Computed values

## MgO24Pb23(010) slab [No. 38]
r2SCAN+rVV10 results
E_surf: 0.69 J/m^2

## ScPS4 [P-1], (011) surface
r2SCAN+rVV10 results
E_surf: 0.21 J/m^2